formula & case & functional & remark & log10(R_Ru(0001)/R_HfO2) for uptake at 150 °C & log10(R_Ru(0001)/R_HfO2) for uptake at 250 °C & log10(R_Ru(0001)/R_HfO2) for uptake at 350 °C \\
\hline
bare Ru(0001) vs. a-HfO2 (6.7 OH/nm²) & initial uptake of tetrakis(ethylmethylamido)hafnium with no inhibitor, precursor at 10 Pa & transition-state theory on rev-vdW-DF2//r2SCAN+rVV10 (no better than guessing on published processes) & this method missed its lab check on sticking probabilities; first steps on ideal surfaces, not a film's selectivity; one patch of a glass that a learned potential made; this approach missed its lab check on selectivity; uptake on HfO2 may be too high; uptake on Ru(0001) may be too high & 0.0 & 0.0 & 0.0 \\